Relaxed structures from a DFT study of the gas-phase protolysis W(OH)Cl4 + H2O → W(OH)2Cl3 + HCl

They can include metastable forms and fragments. Learned potentials proposed many of the starting structures.

The reactants' complex (4 Cl, 3 H, 2 O and 1 W atoms, doublet), relaxed in ωB97X-D3(BJ):
10
pbc="F F F"
W -0.356 -0.293 0.22
Cl -0.061 -1.435 -1.776
Cl 0.262 1.041 2.012
Cl -0.864 1.649 -1.002
Cl 0.553 -2.083 1.315
O -2.105 -0.593 0.564
H -2.916 -0.12 0.34
O 1.728 0.311 -0.353
H 1.824 0.332 -1.318
H 1.934 1.192 -0.003
